Simulation summary

At the optB86b-vdW level, a bilayer of SnSSe (Se-Sn-S from the bottom) on GaSe in AbbA AbC stacking (atomic planes listed from the bottom, A/B/C for anions, layers strained to share one in-plane unit cell) (remark: not checked against measurements; sensitive to the choice of valence shells) shows a ΔE relative to the AbbA BcA configuration of 73.66 meV per unit cell and an interlayer separation measured between the facing planes of atoms of 3.802 angstrom.